## As dangling bond (backed by two Ga and one In) with added OH near the interface of Al2O3 on In0.5Ga0.5As(110), in In₀.₅Ga₀.₅As, 1.0 Å from interface 2 (lower (110) face of In₀.₅Ga₀.₅As, against Al₂O₃)
r2SCAN meta-GGA results
remark: one site in one model; the site was built around H, so may be tight; a lower structure may be missing; the passivant also bonds to other atoms; not checked against measurements
reaction energy for passivation exchanging atoms with gas-phase O₂ and H₂, Fermi level at mid-gap of In₀.₅Ga₀.₅As, exothermic negative: -1.70 eV
ΔE_r of passivation by H₂O releasing 1/2 H₂ (ΔE_r < 0 exothermic), E_F = midgap of In₀.₅Ga₀.₅As: 0.79 eV

## Si dangling bond (backed by three C) with added OH near the interface of nitrided SiO2 on the polar faces of 4H-SiC, interface 1 of nitrided SiO₂ on Si-face 4H-SiC (0001), 0.7 Å into the 4H-SiC
HISS results
remark: one site in one model; the site was built around H, so may be tight; a lower structure may be missing; its depth differs with its charge; not checked against measurements
passivation reaction energy (negative if exothermic) exchanging atoms with O2 molecules and H2 molecules (Fermi level at mid-gap of 4H-SiC): -5.21 eV
defect passivation reaction energy from H₂O evolving 1/2 H₂, exothermic negative, E_F at midgap of 4H-SiC: -2.45 eV